First-principles data

DFT-r2SCAN predicts that LiSnF5 (space group C2/c, No. 15) has a calculated band-gap energy of 5.42 eV.
DFT-r2SCAN predicts that Fe2Co2Al (space group R-3m) has a magnetization M of 1.70 Bohr magnetons per atom.